Compound, Space group, System, Method, Remark, Result
corundum Al2O3, -, "vacancy-mediated O self-diffusion, 2+ charge state", HSE06, not checked against measurements, E_mig for one 2.62 Å hop (second-shortest jump length) 1.81 eV
ordered Ge0.0625Si0.9375, "P-1, #2", "(113)-oriented surface, GeSi15-terminated, with GeSi15 beneath, from the bulk band edges", HSE06, -, valence band maximum below the vacuum level 5.24 eV
Hg2ZnF8, "P-1, #2", -, r2SCAN+rVV10, -, atomic volume 13.2 Å³ per atom
Sc4In2O, "I4/mmm, #139", "(101)-oriented surface, ScO-terminated, with Sc beneath and, on the other side, Sc-terminated, with In beneath", r2SCAN, -, mean surface excess energy per unit area 1.39 J m⁻²; mean tensile surface stress τ (in-plane average) 0.0 N/m
gamma-MnSe, -, "(10-10)-oriented surface, MnSe-terminated, with MnSe beneath", r2SCAN, -, local magnetic moment of the topmost Mn atoms 4.17 μB
K2Pt(OH)6, P-3, -, r2SCAN+rVV10, -, E above hull 18 meV per atom; E_coh per atom 3.83 eV/atom; crystal density 4.04 g/cm³; formation energy with SOC -1.236 eV/atom
YCuSe2, "P2/m, #10", "Mg_Cu center, under the most favorable growth conditions for the defect", r2SCAN with HSE06 band edges, further charges may be stable, E_form at the VBM (q = +1) 0.14 eV; E_form at the VBM (q = 0) 1.73 eV
hexagonal WSi2, "P6222, #180", "vacancy-mediated Si self-diffusion, path: the easiest", r2SCAN on a learned potential's paths, -, barrier height for migration 0.47 eV
monoclinic ZrO2, P21/c, interstitial O, r2SCAN with HSE06 band edges, -, zero-phonon line for hole capture in charge state -1 2.66 eV; lattice relaxation energy for hole capture by the -1 charge state 2.11 eV
Sr2V0.375Sn0.625O4, "I4/mmm, #139", chemically disordered alloy, r2SCAN+U, -, mean separation between nearest-neighbor vanadium and oxygen atoms 1.95 angstrom; mean separation between nearest-neighbor tin and oxygen atoms 2.04 angstrom
Co3Pt5, Cmmm, "(010) surface, ending in Co2Pt2 over CoPt3 and, on the other side, ending in CoPt3 over Co2Pt2", r2SCAN, -, mean surface excess energy per unit area 2.14 J m⁻²; mean tensile surface stress τ (in-plane average) 2.7 N/m
InSb-I, -, Fe_i center, r2SCAN+rVV10 with HSE06 band edges, further charges may be stable, trap level E_t − E_v (2+/1+) 0.09 eV; trap depth E_c − E_t (2+/1+) 0.27 eV